We ran HSE06 (relaxed in HSE06) on O interstitial in an amorphous Ga-Zn mixed oxide (Ga:Zn = 1:2 by moles of metal) (at a site where it rests at charge 0 as a peroxide ion, with O bonded to Zn at 1.97 Å, Zn at 2.04 Å, Zn at 2.20 Å, and O bonded to Zn at 2.01 Å, Ga at 2.20 Å, Zn at 2.50 Å) (remark: a learned potential made the glass; not checked against measurements, and a related check on crystals missed; the RPA puts such levels lower in energy; one site in one model) and found that its E_c − ε(0/-2) is 1.11 eV.